| Compound | Symmetry | Theory | Result | experiment |
|---|---|---|---|---|
| IrPS | P213 | PBE | density 9.20 g/cm³; energy above competing phases 12 meV/atom; cohesive energy 5.37 eV/atom | IrPS (pyrite type): density = 9.4 g/cm³ (298 K, X-ray density) |
| B4CrLi | P6/mmm | r2SCAN | volume 8.4 Å³/atom | - |
| La2O6TiZr | P2_1/c | r2SCAN | density 6.32 g/cm³; energy above competing phases 71 meV/atom; cohesive energy 7.04 eV/atom | - |
| HgKO4V | Cmcm | r2SCAN | volume 16.6 Å³/atom | - |